Computed values

| Compound | Symmetry | System | Method | Remark | Result |
|---|---|---|---|---|---|
| (0001)-oriented β-Si$_3$N$_4$ with 6.0 NH$_2$ and 6.0 NH surface species per nm² | - | band of the symmetric C-H stretch of CH3 bonded to N (mixed with the C-H stretch of CH2 bonded to C and N; one mode per cell) at the reacting site before the step N-Hf(NH2)(NEtMe)2* + NH3 → N-Hf(NH2)2(NEtMe)* + HNEtMe (earlier: Hf(NEtMe)4 binds at N-H and loses NEtMe as HNEtMe, then NH3 replaces the grafted group's NEtMe with NH2, releasing HNEtMe), supercell cross-section 1.5 nm² | rev-vdW-DF2 | such values missed their lab check in r2SCAN+rVV10 | vibrational frequency in the harmonic approximation 2839 cm^-1 |
| hydroxyl-terminated bixbyite Y$_2$O$_3$(111) with 3.1 bridging OH groups per square nanometer | - | band of the bend of OH bonded to three Y (the higher in wavenumber of 2 such; one mode per cell) at the reacting site before the step O-H* + SiMe3(NMe2) → O-SiMe3* + HNMe2, supercell cross-section 1.9 nm² | DFT (PBEsol) | such values missed their lab check in r2SCAN+rVV10 | vibrational frequency in the harmonic approximation 581 cm^-1 |
| Si(110) surface with all other sites capped by H | - | band of the Si-H stretch of SiH bonded to Ge and two Si (one mode per cell) beside the reacting site before the step Si2H6(g) → Si2H5* + H* (at two bonded surface atoms (bare Si and bare Ge)), supercell cross-section 1.3 nm² | DFT (PBEsol) | - | vibrational frequency in the harmonic approximation 2065 cm^-1 |
| CuAu-I ordered InGaAs$_2$ | P-4m2 | Si$_{In}$–H$_{i}$ center, In and Ga in alternate (001) planes (the real alloy is mostly random), charge 0, Cs symmetry, local vibrational mode: the 4th highest of 5 | r2SCAN meta-GGA | - | vibrational frequency in the harmonic approximation 382 cm^-1; harmonic vibrational frequency with silicon-30 substituted for the defect's silicon-28 atom 371 cm^-1 |
| clean Mo(110) | - | band of the Mo-C stretch of CH3 bonded to Mo and Si (mixed with the skeletal bend at Si bonded to three C and three Mo; one mode per cell) at the reacting site before the step F* + SiMe3* → SiMe3F (earlier: SiMe3F dissociates at its bond to F), supercell cross-section 1.1 nm² | rev-vdW-DF2 | such values missed their lab check in r2SCAN+rVV10 | vibrational frequency in the harmonic approximation 326 cm^-1 |
| ZB indium phosphide | - | C$_{P}$–Se$_{P}$ center, charge 0, Cs symmetry, local vibrational mode: the highest of 3, mainly a stretch of In-C | HSE06 at r²SCAN's lattice | - | harmonic frequency calculated in the 64-atom host supercell with one k-point 556 cm^-1 |
| OH-terminated amorphous HfO$_2$ (6.7 OH nm⁻²) | - | band of the Si-O stretch of O bonded to Hf and Si (one mode per cell) at the reacting site after the step O-H* + SiMe3(NMe2) → O-SiMe3* + HNMe2, supercell cross-section 1.2 nm² | DFT (PBEsol) | such values missed their lab check in r2SCAN+rVV10; one small patch, and a learned potential made the glass; the product may have lower forms | vibrational frequency in the harmonic approximation 953 cm^-1 |
| α-cristobalite SiO2(101) with 4.9 single silanols per nm² | - | band of the Si-O stretch of OH bonded to Hf and Si (one mode per cell) at the reacting site before the step O-Hf(NEtMe)(OH)2* + H2O → O-Hf(OH)3* + HNEtMe (earlier: Hf(NEtMe)4 binds at O-H and loses NEtMe as HNEtMe, then H2O replaces the grafted group's NEtMe with OH, releasing HNEtMe (twice)), 1.6 nm² cell | r²SCAN+rVV10 | such values missed their lab check in r2SCAN+rVV10 | vibrational frequency in the harmonic approximation 861 cm^-1; harmonic band position after H → D exchange 863 cm^-1 |
| clean Cu(110) | - | band of the antisymmetric N-C stretch of CH3 bonded to N (mixed with the rock of CH3 bonded to N; one mode per cell) at the reacting site after the step SiMe3(NMe2) → SiMe3* + NMe2*, supercell cross-section 1.1 nm² | r²SCAN+rVV10 | such values missed their lab check in r2SCAN+rVV10; the product may have lower forms | vibrational frequency in the harmonic approximation 1143 cm^-1 |
| hydroxylated α-Al2O3(0001), with 15.3 bridging OH per nm² | - | band of the bend of OH bonded to two Al and Zn (the 2nd highest in wavenumber of 3 such; one mode per cell) at the reacting site after the step O-SiMe3* + ZnEt2 → O-ZnEt* + SiMe3Et (earlier: SiMe3(NMe2) binds at O-H and loses NMe2 as HNMe2), 1.4 nm² cell | DFT (PBEsol) | such values missed their lab check in r2SCAN+rVV10; another conformer than in r2SCAN+rVV10; the product may have lower forms | vibrational frequency in the harmonic approximation 1015 cm^-1 |
| clean Rh(111) | - | band of the symmetric Si-C stretch of CH3 bonded to Si (one mode per cell) at the reacting site after the step SiMe3(NMe2) → SiMe3* + NMe2*, supercell cross-section 1.0 nm² | rev-vdW-DF2 | such values missed their lab check in r2SCAN+rVV10; the product may have lower forms | vibrational frequency in the harmonic approximation 590 cm^-1 |
| wurtzite aluminum nitride | - | Ga$_{Al}$–N$_{i}$ center, charge +3, C1 symmetry, local vibrational mode: the only one, mainly a stretch of N-N | RPBE at r²SCAN's lattice | the structure may be metastable in r2SCAN | vibrational frequency in the harmonic approximation 2035 cm^-1 |
| OH-terminated amorphous InGaZnO$_4$ (6.9 OH nm⁻²) | - | band of the symmetric W-F stretch of F bonded to W (one mode per cell) at the reacting site after the step O-WF5* + H2O → O-WF4(OH)* + HF (earlier: WF6 binds at O-H and loses F as HF), supercell cross-section 1.2 nm² | rev-vdW-DF2 | such values missed their lab check in r2SCAN+rVV10; one small patch, and a learned potential made the glass; the product may have lower forms | vibrational frequency in the harmonic approximation 626 cm^-1 |
| (2×2)-O/Ir(111), 0.25 ML in fcc hollow sites | - | band of the skeletal bend at C bonded to three C and Pt (the higher in wavenumber of 2 such; 2 modes per cell) at the reacting site after the step Pt(MeCp)Me3 → C9H15Pt* + H* (Pt(MeCp)Me3 dissociates at a C-H bond of the ring's methyl), supercell cross-section 1.0 nm² | r²SCAN+rVV10 | such values missed their lab check in r2SCAN+rVV10; the product may have lower forms | mean harmonic wavenumber weighted by IR intensity 653 cm^-1 |
| rhombohedral LAO | - | Mg$_{Al}$–N$_{O}$ center, charge +4, C1 symmetry, local vibrational mode: the 3rd highest of 4 found about its light atoms, mostly of atoms other than the defect's N and Mg | RPBE at r²SCAN's lattice | its lab check passed, but had no case like this | vibrational frequency in the harmonic approximation 787 cm^-1 |
| zircon-type hafnium silicate | - | Si$_{Hf}$–Si$_{Hf}$ center, charge +3, C1 symmetry, local vibrational mode: the highest of 4 found about its light atoms, in a phonon gap | HSE06 at r²SCAN's lattice | its lab check passed, but had no case like this; further local modes may be missing | vibrational frequency in the harmonic approximation 768 cm^-1 |
| hexagonal lanthana | - | Hf$_{La}$–H$_{i}$ center, charge 0, at a 4-fold site of O, Cs symmetry, local vibrational mode: the highest of 5 | RPBE at r²SCAN's lattice | - | harmonic frequency calculated in the 70-atom host supercell with one k-point 1049 cm^-1 |
| clean Al(111) | - | band of the rock of CH3 bonded to Si (mixed with the antisymmetric Si-C stretch of CH3 bonded to Si; the 2nd highest in wavenumber of 3 such; 2 modes per cell) at the reacting site before the step SiMe3* → SiMe2* + Me* (earlier: SiMe3(NMe2) dissociates at its bond to NMe2), supercell cross-section 1.1 nm² | DFT (PBEsol) | such values missed their lab check in r2SCAN+rVV10 | mean harmonic wavenumber weighted by IR intensity 698 cm^-1 |
| α-tin monoxide | P4/nmm | F$_{O}$–H$_{i}$ center, charge 0, C2 but nearly C2v symmetry, local vibrational mode: the 3rd highest of 3 | RPBE at r²SCAN's lattice | - | vibrational frequency in the harmonic approximation 611 cm^-1 |
| C-type scandia | - | Mg$_{Sc}$–N$_{O}$ center, charge +1, C1 symmetry, local vibrational mode: the only one, mainly a stretch of O-N | r2SCAN meta-GGA | its lab check passed, but had no case like this | vibrational frequency in the harmonic approximation 983 cm^-1; harmonic vibrational frequency with the defect's ¹⁴N replaced by ¹⁵N 965 cm^-1; harmonic vibrational frequency with ¹⁸O substituted for ¹⁶O at an O site 1.41 Å from the defect N atom 959 cm^-1 |
| wurtzite gallium nitride | P6$_3$mc | B$_{Ga}$–Sn$_{Ga}$ center, charge +1, C1 symmetry, local vibrational mode: the 3rd highest of 7 | HSE06 at r²SCAN's lattice | may lie within the host's longitudinal optical band | vibrational frequency in the harmonic approximation 768 cm^-1 |
| otherwise H-covered Ge(001)-2×1 | - | band of the rock of BH2 bonded to two Ge (mixed with the twist of BH2 bonded to two Ge; one mode per cell) at the reacting site after the step B2H6(g) → BH3* + BH3(g) (at the two atoms of one dimer (bare Ge and bare Ge)), 2.6 nm² cell | DFT (PBEsol) | the product may have lower forms | vibrational frequency in the harmonic approximation 564 cm^-1 |
| HZO | Pc | N$_{O}$–Si$_{Hf}$ center, polar orthorhombic phase, Hf and Zr in alternate (001) planes, charge -1, at a 4-fold site of O, C1 symmetry, local vibrational mode: the 2nd highest of 3 | PBEsol at r²SCAN's lattice | its lab check passed, but had no case like this | vibrational frequency in the harmonic approximation 869 cm^-1 |
| zinc-blende cadmium telluride | F-43m | Cl$_{Te}$–H$_{i}$ center, charge 0, Cs symmetry, local vibrational mode: the 2nd highest of 4, a bend or wag of H across its bonds to Cd and Cd | PBEsol at r²SCAN's lattice | - | harmonic frequency calculated in the 64-atom host supercell with one k-point 573 cm^-1 |